First-principles data

## ZrAuAl2 (P4/mmm), neutral Au vacancy, 32-atom cell, from the pure elements
r2SCAN results
formation enthalpy: 2.48 eV

## Mg₃Y₃IrZn₂ (P31m, #157), neutral V_Zn defect, 27-atom cell, from the pure elements
r2SCAN+SOC results
remark: doubtful: it includes the strain energy of another functional's geometry
formation enthalpy: 1.03 eV

## MnCoAl₁₂ (Amm2, #38), neutral Mn_Al defect (next to 9 Al and 2 Co), 42-atom cell, from the pure elements
r2SCAN+rVV10 results
remark: doubtful
formation enthalpy: -0.47 eV

## Zn₃SbI₃ (Pm, #6), neutral Zn_Sb defect, 28-atom cell, from the pure elements
PBEsol results
formation enthalpy: 2.19 eV

## ZrCuSiP (P4/nmm), neutral Si vacancy, 32-atom cell, from the pure elements
PET-OMAD-S (machine-learned potential) results
formation enthalpy: 2.18 eV

## Ga2SeS (R-3m), neutral Ga vacancy (next to 1 Ga and 3 Se), 32-atom cell, from the pure elements
r2SCAN results
remark: doubtful: it includes the strain energy of another functional's geometry
formation enthalpy: 2.80 eV

## Ca2MgZnBi4 (I-4m2), neutral Ca vacancy, 32-atom cell, from the pure elements
WC results
remark: doubtful: it includes the strain energy of another functional's geometry
formation enthalpy: 2.67 eV

## Sc4Rh2PdZn (R-3m), neutral Zn vacancy, 32-atom cell, from the pure elements
SevenNet-0 (machine-learned potential) results
formation enthalpy: 0.99 eV